Computed values

* amorphous Si3N4 surface with 4.3 NH2 nm⁻² and 4.3 NH nm⁻², reaction Mo(CO)6 → MoC6O6(NH2)* (in which the surface's Si-N bond parts, with what it took from the surface in brackets) at a full inhibitor layer of hexafluoroacetylacetone (enol) (bound by Hhfac + NH2* → C5HO2F6* + NH3; 1.7 per nm²), supercell area of 1.16 nm²: r2SCAN+rVV10 (remark: one patch of a glass that a learned potential made; the slab has a lower form) reacting O-Si distance at the transition state 2.17 Å, reacting C-N distance at the transition state 1.49 Å, reacting Si-N distance at the transition state 1.98 Å